First-principles data

H-covered AlN(000-1), reaction SiH2Cl2(g) + H* → SiH2Cl* + HCl(g) (exchange with a surface group; the molecule's Cl atom bonds to the surface group's H atom, and the rest of the molecule stays on the surface) at a surface N atom, H on three top atoms in four, 1.00 nm² cell | r2SCAN+rVV10 | Cl-H distance at the transition state (a bond that the reaction forms) 1.65 Å | Si-Cl distance at the transition state (a bond that the reaction breaks) 2.84 Å | N-H distance at the transition state (a bond that the reaction breaks) 1.32 Å | lower bound on the transition state's imaginary frequency 979 cm-1